formula	symmetry	system	theory	remark	mean density of states in a window of roughly ±0.4 eV centred on EF [states/eV per atom]
Sr3Cu2Ge3	Cmcm	neutral Sr vacancy (9-fold site), 32-atom cell	optB88-vdW	-	0.505
MgLa2Zn4Si3	C222	Al substituting for Zn (site 1 of 3), 1 in 12	PBEsol	-	0.361
Cu3AsSe4	I-42m	-	LDA	-	0.384
Ti3Ru2Fe	P4/mmm	-	LDA (VWN)	doubtful: the average over energy may be far from the value at the Fermi level itself, and can even change the other way	0.438